PET-MAD-S 1.6 (machine-learned potential) run on TiAu₄ [I4/m, tetragonal], -1% (001) biaxial strain finished: total energy per atom referenced to zero strain = 0.871 meV atom⁻¹, avg. in-plane stress (+ = tension) = -0.783 GPa